amorphous InZnO_x (In/Zn = 1/5), O atom (bonded to 1 In and 3 Zn; 3.09 Å from the defect) at an O vacancy holding one H (charge +1; as H on metal; the missing O was bonded to 4 Zn; nearest metals Zn at 1.8 Å, Zn at 1.8 Å, Zn at 2.4 Å, Zn at 2.9 Å and Zn at 3.1 Å) | HSE06 on r²SCAN geometries (remark: such values missed their lab check; a learned potential made the glass) | quadrupole coupling C_Q of ¹⁷O -2.57 MHz
the gas-phase protolysis Al(CH3)3 + HN(CH3)2 → Al(N(CH3)2)(CH3)2 + CH4 | ωB97M-V//ωB97X-D3(BJ) (remark: this method missed its lab check on activation energies) | activation enthalpy at 298 K (from separated reactants, singlet path) 9.1 kJ/mol
m-HfO2, niobium–vacancy complex (Nb_Hf–v_O), on O bonded to 3 Hf at 2.08 Å on average, magnetization 1 μB per cell at charge -2 and 2 μB per cell at charge -3, not the lowest-energy form at charge -2 | r2SCAN (remark: the spin is unsure; the host also self-traps holes; such energies were too low in their lab check) | vertical emission energy if radiative (hole capture at charge -3) 3.76 eV
N(CH3)3 surface species on an Al3Ta(110) slab with aluminum termination | rev-vdW-DF2 (remark: this method missed its lab check on binding energies) | harmonic free energy of adsorption at 10 Pa (200 °C) 0.20 eV | harmonic free energy of adsorption at 10 Pa (300 °C) 0.45 eV | harmonic free energy of adsorption at 10 Pa (400 °C) 0.69 eV
the aqueous cleavage of the In-O bond of In(OH)F(H2O)-OIn(OH)2(H2O) (a cluster model of In2O3) by acid hydrolysis with H3O⁺, 3 further explicit waters, etchant at 1 mol/L, hydrolysis | B3LYP-D4/C-PCM (remark: this method missed its lab check; the metal has fewer neighbors than in many solids, so may react far more easily than its film; the metal may hold too few waters; ωB97M-V's barriers on metals are below measured ones; forms with a further bridge, which can be much lower, were left out) | Gibbs energy rise at 25 °C (between the two points that set ωB97M-V's barrier) 49.2 kJ/mol
amorphous In-Ga-Zn oxide (In:Ga:Zn = 2:1:1), O atom (bonded to 3 In and 1 Zn at 1.93 to 2.21 Å), defect-free, quenched sample 6 | HSE06 on r²SCAN geometries (remark: such values missed their lab check; a learned potential made the glass; the sign means little, as η is near 1) | quadrupole coupling C_Q of ¹⁷O -1.62 MHz
the reaction MoF6* → MoF5* + F* on Mo(110) precovered with 10.7 H per nm², 1.12 nm² cell | rev-vdW-DF2 (remark: this method missed its lab check on clean surfaces' barriers; a bond is so stretched that an adsorbate may be little more than its pieces; an adsorbed state may be short-lived; a ligand has nearly left the adsorbed molecule; the barrier may be too low, as DFT didn't follow the whole path; no saddle was found on the path) | energy of the proposed path's top above the adsorbed reactant 0.01 eV
a regular O atom near the interface of amorphous Al2O3 on amorphous InGaZnO4, 2.5 Å into the amorphous InGaZnO4 from interface 2, total charge +1, reaction: O-H → H on another O, sought towards the channel's middle | HSE06 + transition-state theory with a kT/h prefactor (remark: one path at one site in one model; not checked against measurements) | log10 of the zero-point-corrected reverse rate per second (at 125 °C) 7.3 | log10 of the zero-point-corrected reverse rate per second (at 400 °C) 9.8